First-principles data

formula; symmetry; case; functional; remark; result
underdense amorphous InGaZnO₄ of density 5.24 g/cm³; -; O atom (bonded to 2 In and 1 Ga at 1.82 to 2.17 Å), sample 2, generated by quenching, no defect introduced; DFT (r2SCAN); "such values missed their lab check; a learned potential made the glass"; "¹⁷O QCC (C_Q) 5.32 MHz; ηQ 0.20"
a free-standing (101) film of 6 cation layers cut from rutile (P42/mnm) TiO2; -; bare; r2SCAN+rVV10; not checked against measurements; "CN_eff (cation layer 1 from the surface, two-face average) 4.3; CN_eff (cation layer 2 from the surface, two-face average) 5.8; CN_eff (cation layer 3 from the surface, two-face average) 5.9"
ZrO2; P42/nmc; interstitial Mn; DD-RSH-CAM; "a lower state may be missing; less sure for a partly filled d or f shell; an unsure finite-size correction; the carriers may be the host's own; a charge may not be stable; this method missed its lab check"; "(+7/+6) charge transition level above the VBM 0.91 eV; (+7/+6) charge transition level below the CBM 5.76 eV"
tungsten silicide; I4/mmm, tetragonal; C11b phase, under uniaxial compressive stress along [100]; DFT (r2SCAN); -; "dilatation ΔV/V0 at an applied compressive strain of 0.8% -0.5 %; dilatation ΔV/V0 at an applied compressive strain of 2% -1.3 %; dilatation ΔV/V0 at an applied compressive strain of 4% -2.5 %; dilatation ΔV/V0 at an applied compressive strain of 6% -3.6 %; dilatation ΔV/V0 at an applied compressive strain of 8% -4.6 %; dilatation ΔV/V0 at an applied compressive strain of 10% -5.5 %"